DFT results

Within DFT-r2SCAN, HfNb [P21/m] (remark: doubtful) is found to have a resistivity at 300 K of 100.3 μΩ cm.
Within PET-OMAD-S (machine-learned potential), TaTi2N3 [P31m] is found to have a volume of 12.2 Å³ per atom.